{"compound": "HfZrO4", "space_group": "No. 4", "system": "2 + 2 superlattice", "method": "r2SCAN meta-GGA", "remark": "doubtful", "hole mass (harmonic mean over directions) [m_e]": 2.920}
{"compound": "CsAuSe", "space_group": "No. 63", "method": "DFT (PBEsol)", "hole mass (harmonic mean over directions) [m_e]": 0.769}